Simulation summary

| Crystal | Symmetry | Method | Magnetization M [μB per atom] |
|---|---|---|---|
| VPtSi | Pnma | r²SCAN | 0.00 |